DFT results

We ran RPBE//r²SCAN+rVV10 on the reaction O-H* + SiH(NMe2)3 → O-SiH(NMe2)2* + HNMe2 (first ligand exchange) on hydroxylated monoclinic ZrO₂(1̄11) with 2.3 terminal OH, 2.3 bridging OH and 2.3 H₂O per nm² (1.33 nm² surface cell) (remark: not checked against measurements) and found that its adsorption energy prior to reaction, negative for binding is 0.62 eV, its energy of reaction between isolated reactants and isolated products is -0.21 eV, its overall reaction energy at the best site found, separated reactants to separated products is 0.01 eV, its energy of the adsorbed products relative to the separated reactants, before desorption is 0.11 eV and its energy cost of desorbing the gaseous product from the surface is -0.32 eV.

When a defect pair of Mg incorporated on the Al sublattice and Zr incorporated on the Al sublattice in corundum (Al₂O₃) (charge -1, spin 1/2, about C1 symmetry, nucleus: Zr with 6 O at 1.97 to 2.21 Å, part of the defect and with the most spin) is calculated with DFT-HSE06 (remark: not checked against measurements), the ⁹¹Zr quadrupole coupling constant CQ is -44.9 MHz and the asymmetry parameter of the electric-field-gradient (EFG) tensor is 0.41.

When the NbC(111) surface (Fm3̄m, No. 225) (one face of a slab cut with steps, 15.5 Å thick, lateral cell 6.34 by 6.34 Å, included angle 60°, uppermost C on that face) is calculated with DFT-r2SCAN (remark: r2SCAN probably overstates the clean faces' magnetism; may depend on the slab's thickness), the Bader partial charge QB (min. of 2 distinct values) is -1.42 e, the q_Bader (higher of 2 distinct values) is -1.01 e and the d_min(C-C) is 1.318 angstrom.

When SiHCl₃ adsorbed on silicon-terminated CoSi₂(111) with a precoverage of 4.0 cyclopentadienyl per nm² (surface cell area 1.49 nm²) is calculated with RPBE//rev-vdW-DF2 (remark: the same calculation in rev-vdW-DF2 missed its lab check on clean surfaces; the layer has a lower arrangement that the search missed; the clean surface's cell may differ in width), the shift in adsorption energy vs. the clean surface (positive if weaker) is 0.04 eV.

When a Zn atom (bonded to 4 O; 2.92 Å from the defect) at an O vacancy holding two H (charge 0; as two H on metals; the missing O was bonded to 3 In and 1 Zn; nearest metals In at 2.1 Å, In at 2.1 Å, Zn at 2.3 Å, In at 2.5 Å and Zn at 2.9 Å) in amorphous mixed oxide of indium, gallium and zinc in the atomic proportions 3:1:1 is calculated with DFT-r2SCAN (remark: such values missed their lab check; a learned potential made the glass; the sign means little, as η is near 1), the ⁶⁷Zn NMR quadrupolar coupling parameter C_Q is -19.7 MHz and the EFG tensor asymmetry is 0.99.

When solid Mn(C3HF4)(CO)5 (C3HF4 has SMILES FC(F)=[C-]C(F)F) (crystal of discrete molecules packed in P21/c, 4 f.u. in the primitive cell) is calculated with PBE0-D4//rev-vdW-DF2 (remark: the same calculation in rev-vdW-DF2 missed its lab check on differences between like compounds; melting and decomposition are ignored; this method overstates metal-organics' vapor pressures, on average over tenfold), the vapour pressure at -50 °C expressed as log₁₀(p/Pa) is -0.3, the vapour pressure at 0 °C expressed as log₁₀(p/Pa) is 2.9, the vapour pressure at 25 °C expressed as log₁₀(p/Pa) is 4.2, the vapour pressure at 50 °C expressed as log₁₀(p/Pa) is 5.2 and the T_sub at a vapor pressure of 1 Torr is 259 K.

We ran DFT-r2SCAN on Al on Si's site next to Mg on Si's site in 4H-SiC (P63mc) (in its lowest form at each charge) (remark: the spin is unsure; not checked against measurements) and found that its lowest principal value of the elastic dipole tensor for q = -1, EF = E_VBM (positive = expansive) is 12.3 eV, its middle eigenvalue of the elastic dipole tensor, charge state -1, EF at the valence band maximum (positive for lattice expansion) is 15.9 eV and its P1 in the -1 charge state for EF = Ev (elastic dipole principal values ordered P1 ≥ P2 ≥ P3, positive for dilatation of the crystal) is 18.9 eV.

We ran DFT-PBEsol on a SnS-type SiGeSeTe monolayer in which Si and Se sit on the upper side and Ge and Te on the lower side (initialized with a polar distortion and relaxed) (remark: not checked against measurements; another form is lower than the polar one) and found that its vacuum-aligned VBM (upper-side vacuum) is -4.291 eV and its conduction band edge Ec relative to the vacuum level on the upper side is -3.769 eV.

We ran LAK on r²SCAN geometries on a Ga atom (bonded to 4 O; to 5 O without the defect; 3.77 Å from the defect) at interstitial H (charge -1; as H on metal; nearest metals Zn at 1.7 Å, In at 2.0 Å, Ga at 3.0 Å, In at 3.3 Å and Zn at 3.4 Å) in amorphous mixed oxide of indium, gallium and zinc in the atomic proportions 3:2:1 (remark: such values missed their lab check; a learned potential made the glass; usually not the lowest form at this charge; includes a lasting rearrangement of the glass) and found that its C_Q (e²qQ/h) of ⁷¹Ga is 14.2 MHz.

When the etch step *ZnBr + HBr(g) → *ZnBr-Br + H (on 1 S), where Br is shared with Zn (HBr splitting its H-Br bond; once the site has reacted with 1 HBr) on bare cubic zinc-blende ZnS(110) (1.22 nm² surface cell) is calculated with RPBE//r²SCAN+rVV10 (remark: not checked against measurements; a higher saddle may lie on the way; the saddle covers only a later part of the step; the saddle covers only part of the step), the reverse barrier is 0.32 eV.

We ran ωB97M-V/SMD//B3LYP-D4 on the aqueous cleavage of the Si-N bond of Si(OPO(OH)2)(OH)2-NHSiH3 (a cluster model of nitride in phosphoric acid) by two HF (3 further explicit waters, etchant at 1 mol/L, its parts already together, associative path) (remark: this method missed its lab check) and found that its ΔE_elec of the reactant complex vs. separated reactants is -68.0 kJ mol⁻¹, its ΔE_elec of TS1 (Si-F formation) vs. separated reactants is -47.7 kJ mol⁻¹, its electronic energy of the first intermediate (adduct) relative to the separated reactants is -79.8 kJ mol⁻¹, its electronic energy change from the isolated reactants to transition state 2 (hydrogen transfer) is -66.4 kJ mol⁻¹, its relative electronic energy of the second intermediate (adduct, separated reactants set to zero) is -124.1 kJ mol⁻¹ and its third-step (Si–N bond scission) transition-state electronic energy relative to the reactants at infinite separation is -99.2 kJ mol⁻¹.

We ran r²SCAN+rVV10 on the reaction Cu* + Br* + HCl(g) → Cu vacancy + CuCl(g) + HBr(g) at a top Cu atom (originally bonded to 3 Br) on CuBr(110) (1.78 nm² cell) (remark: this method missed its lab check on which materials etch; the whole slab distorted, so it may not be the real surface) and found that its overall reaction energy per atom removed is 3.16 eV.